DFT results

formula, case, theory, remark, initial-state O 1s core-level binding energy shift relative to the O average in the defect-free film [eV], initial-state O 1s core-level binding energy shift relative to the same atom in the defect-free structure [eV]
amorphous InGaZnO4 (a-InGaZnO4), "O atom (bonded to 2 In, 1 Ga and 1 Zn; 2.90 Å from the defect) at an O vacancy (charge +2; the missing O was bonded to 2 Ga and 1 Zn; nearest metals Zn at 1.9 Å, Ga at 2.1 Å, Ga at 2.7 Å, In at 3.6 Å and Ga at 3.8 Å)", r²SCAN, "not checked against measurements; a learned potential made the glass; includes a lasting rearrangement of the glass; without the cell's charged background, about 0.2 eV higher per unit of positive charge; with the core hole its sign may differ", 0.07, -0.17